DFT results

We ran rigid-ion Morse (force field) on ordered Mg0.2Zn0.8O in R3m (biaxial ε∥ = +4.5%, (0001) plane) and found that its volume is 12 Å³/atom.

When ScAlN2 in P3m1 is calculated with GW (G₀W₀@PBE), the theoretical band gap is 4.2 eV.